r²SCAN+rVV10 gives MoO2Cl2 adsorbed on a full inhibitor layer of aniline (bound by aniline → C6H6N* + H*; 1.4 per nm²), less one molecule per cell, on dried amorphous SiO$_2$ with 1.4 × 10¹⁴ free OH/cm² and strained, exposed surface Si (in-plane cell area 1.45 nm²) (remark: one patch of a glass that a learned potential made; the slab has a lower form) a shortest adsorbate–surface O–H distance (O of the adsorbate, H of the surface) of 1.85 angstrom, a shortest adsorbate–surface O–Si distance (O of the adsorbate, Si of the surface) of 1.79 angstrom, a z(Mo, precursor) − z(top heavy atom, undisturbed layer) of 0.1 angstrom and a total Bader charge of the adsorbed molecule of -0.31 e.